Computed values

r²SCAN+rVV10 predicts that Ba2Mn2Bi2O (P63/mmc, no. 194) (remark: may be too low, without LO-TO splitting) has a maximum phonon wavenumber of 624 cm⁻¹.
r²SCAN+rVV10 predicts that Sr3SbN (P63/mmc, no. 194) has a maximum phonon wavenumber of 541 cm⁻¹, a mean phonon frequency of 165 cm⁻¹, a Debye temperature from the mean lattice vibrational frequency of 317 K, a largest phonon band gap of 91 cm⁻¹, a ZPE of 30.7 meV atom⁻¹ and a specific heat capacity at constant volume c_V (T = 298 K) of 0.290 J/g·K.
r²SCAN+U predicts that spinel MnRh2O4 has a maximum phonon wavenumber of 611 cm⁻¹, a mean phonon frequency of 377 cm⁻¹, a Debye temperature from the mean lattice vibrational frequency of 723 K, a largest phonon band gap of 50 cm⁻¹, a ZPE of 70.1 meV atom⁻¹ and a specific heat capacity at constant volume c_V (T = 298 K) of 0.402 J/g·K.
r²SCAN predicts that SrAlGeH (P3m1, no. 156) has a maximum phonon wavenumber of 1386 cm⁻¹, a highest Γ-point LO phonon wavenumber of 1375 cm⁻¹, a mean phonon frequency of 387 cm⁻¹, a Debye temperature from the mean lattice vibrational frequency of 743 K, a largest phonon band gap of 462 cm⁻¹ and a ZPE of 72.0 meV atom⁻¹.
r²SCAN+rVV10 gives Ca5Sb2Te2 (Cmce) a maximum phonon wavenumber of 245 cm⁻¹, a highest Γ-point LO phonon wavenumber of 241 cm⁻¹, a mean phonon frequency of 129 cm⁻¹, a Debye temperature from the mean lattice vibrational frequency of 247 K, a largest phonon band gap of 0 cm⁻¹ and a ZPE of 23.9 meV atom⁻¹.
r²SCAN gives CoAuSe2 (R-3m, no. 166) (remark: has imaginary modes; may be too low, without LO-TO splitting) a maximum phonon wavenumber of 321 cm⁻¹.
r²SCAN+rVV10 predicts that alpha-technetium trichloride (remark: may be too low, without LO-TO splitting) has a maximum phonon wavenumber of 404 cm⁻¹.
r²SCAN+rVV10 predicts that GaIrS3 (P21/m) has a maximum phonon wavenumber of 435 cm⁻¹, a highest Γ-point LO phonon wavenumber of 435 cm⁻¹, a mean phonon frequency of 244 cm⁻¹, a Debye temperature from the mean lattice vibrational frequency of 467 K, a largest phonon band gap of 44 cm⁻¹ and a ZPE of 45.3 meV atom⁻¹.
In experiments on NaCl (Fm-3m), the zone-centre LO phonon is 264 cm⁻¹ (rock-salt, single crystal, from assignment of second-order Raman spectra) and the Debye temperature is 281 K (representative value). r²SCAN gives rock-salt NaCl (Fm-3m) a maximum phonon wavenumber of 262 cm⁻¹, a highest Γ-point LO phonon wavenumber of 262 cm⁻¹, a mean phonon frequency of 149 cm⁻¹, a Debye temperature from the mean lattice vibrational frequency of 286 K, a largest phonon band gap of 0 cm⁻¹ and a ZPE of 27.7 meV atom⁻¹.
r²SCAN gives Cs2KRh(CN)6 (P21/c) a maximum phonon wavenumber of 2222 cm⁻¹, a mean phonon frequency of 484 cm⁻¹, a Debye temperature from the mean lattice vibrational frequency of 928 K, a largest phonon band gap of 1634 cm⁻¹, a ZPE of 90.0 meV atom⁻¹ and a specific heat capacity at constant volume c_V (T = 298 K) of 0.533 J/g·K.
r²SCAN gives SmSF (P4/nmm, no. 129) a maximum phonon wavenumber of 421 cm⁻¹, a highest Γ-point LO phonon wavenumber of 416 cm⁻¹, a mean phonon frequency of 215 cm⁻¹, a Debye temperature from the mean lattice vibrational frequency of 413 K, a largest phonon band gap of 12 cm⁻¹ and a ZPE of 40.1 meV atom⁻¹.
r²SCAN+rVV10 gives Ba2SrBi2 (Cmc21, no. 36) a maximum phonon wavenumber of 148 cm⁻¹, a highest Γ-point LO phonon wavenumber of 148 cm⁻¹, a mean phonon frequency of 74 cm⁻¹, a Debye temperature from the mean lattice vibrational frequency of 142 K, a largest phonon band gap of 12 cm⁻¹ and a ZPE of 13.8 meV atom⁻¹.